* gaseous i-C3F7CN, name: heptafluoroisobutyronitrile: r²SCAN-D4//ωB97X-D3(BJ) (remark: not checked against measurements) electron affinity (adiabatic, anion much stretched) 1.56 eV, vertical electron detachment energy of the strongly stretched anion 3.81 eV
* gaseous SiF3(NHMe), name: trifluoro(methylamino)silane: CCSD(T)//ωB97X-D3(BJ) (remark: not checked against measurements; the ion is at best metastable; a dipole-bound anion wouldn't show in this basis) adiabatic EA -0.92 eV
* gaseous F2, name: fluorine: ωB97M-V//ωB97X-D3(BJ) (remark: not checked against measurements) electron affinity (adiabatic, anion much stretched) 3.27 eV
* gaseous ZrCpCl, name: chloro(cyclopentadienyl)zirconium: ωB97M-V//ωB97X-D3(BJ) (remark: not checked against measurements; a ground state's spin is unsure) adiabatic EA 0.68 eV, anion vertical detachment energy 0.71 eV